Task: estimate the HSE06+BSE result for strontium selenate (SrSeO<sub>4</sub>) (space group I4<sub>1</sub>/a) ((001) in-plane biaxial strain of -1.5%).
Answer: E<sub>b</sub> (lowest direct exciton) 1.714 eV and n(589 nm) with excitonic effects 1.815

Task: estimate the DFT-r2SCAN result for HfNi3Zn4 (space group I4/mmm).
Answer: wavenumber of the lowest-lying optical phonon at the Brillouin zone centre (negative if imaginary) -45.77 cm-1

Q: What does SevenNet-l3i5 (machine-learned potential) give for NaOSY (space group R-3m)?
A: The Voigt–Reuss–Hill shear modulus is 33.37 GPa, the Hill Young's modulus E<sub>H</sub> is 83.37 GPa, the C<sub>11</sub> is 114.8 GPa, the C<sub>12</sub> is 52.03 GPa, the C<sub>13</sub> is 34.27 GPa and the C<sub>33</sub> is 61.32 GPa.

Q: What does PBEsol+U+SOC give for Li<sub>2</sub>MnSe<sub>4</sub>Sn (space group I-4) ((001) in-plane biaxial strain of +1.5%)?
A: The net magnetic moment μ is 0.00 μB per atom.

Q: What does PET-OMAD-S (machine-learned potential) give for Ge<sub>5</sub>SiSn<sub>4</sub> (space group R3m) (under an applied pressure of 1 GPa)?
A: The wavenumber of the lowest-lying optical phonon at the Brillouin zone centre (negative if imaginary) is 28.26 cm-1.

Q: What does DFT-PBEsol give for Ni4Au (space group C2/m)?
A: The cell volume per atom is 12.0 Å^3/atom.

Task: estimate the rVV10 result for SSe<sub>7</sub>TiZr<sub>3</sub> (space group P3m1) ((0001) in-plane biaxial strain of -0.5%) (remark: without LO-TO splitting).
Answer: highest-frequency Γ mode without LO–TO splitting 306 cm-1

Q: What does DFT-PBEsol give for AsCaRu (space group P-6m2)?
A: The electronic DOS in a window of about ±0.2 eV centered on the Fermi energy is 0.879 states/eV per atom, the Drude plasma energy ħω_p averaged over directions is 4.803 eV, the ħω_p,ab is 5.598 eV, the free-carrier plasma energy in the c direction is 2.555 eV, the product of resistivity and electron mean free path, averaged over directions is 10.70 10⁻¹⁶ Ω m² and the product of resistivity and electron mean free path in the ab plane is 8.347 10⁻¹⁶ Ω m².